[HSE12] rhombohedral Cs5AuAs2 in R-3m, no. 166: calculated band gap = 1.54 eV
[DFT (PBEsol)] monoclinic KNaTl2Br4 in P2/m, no. 10, Pb-on-Tl substitution (site 1 of 2), on 1 of 8 sublattice sites: net spin moment of the cell = 0.999 μB, largest spin moment on one atom = 0.235 μB